Computed values

Calculations on Ti on Si's site with added H near the interface of nitrided SiO2 on the polar faces of 4H-SiC (depth 3.1 Å into 4H-SiC measured from interface 1, the (0001) Si face of 4H-SiC facing nitrided SiO2) with hybrid DFT (HSE06) (remark: one site in one model; shallow levels aren't counted; its depth differs with its charge) yield a stable charge with the Fermi level at the VBM of 4H-SiC of 1 e and a stable charge with the Fermi level at the CBM of 4H-SiC of -2 e.